Formula  Symmetry  Method  Remark  Energy of mixing from TaNbSe8 and TaVSe8 in the P422 structure [meV/atom]
Ta2NbVSe16  I422  AM05  doubtful: it includes the strain energy of another functional's geometry  0.171